Task: estimate the DD-PBE0 on HSE06 geometries result for an Al-on-Ge substitution in alpha-quartz germanium dioxide (charge 0, spin 1/2, about C1 symmetry, nucleus: Ge with 4 O at 1.71 to 1.75 Å, 3.48 Å from the atom with the most spin) (remark: HSE06, which gave the structure, may spread the hole too far).
Answer: quadrupole coupling eQVzz/h of ⁷³Ge 17.8 MHz and net spin on the atom (in its Voronoi cell) -0.001 electrons

Task: estimate the r2SCAN+rVV10 result for the ligand transfer F* + SiCl2(CH3)2 → Cl* + SiFCl(CH3)2, which hands Cl to a top Hf atom (originally bonded to 6 F) on HfF4(100) (cell area 1.52 nm²) (remark: this method missed its lab check on barriers; a more strongly bound state lies off this path).
Answer: overall barrier (largest rise from any state to a later one, desorption included) 1.01 eV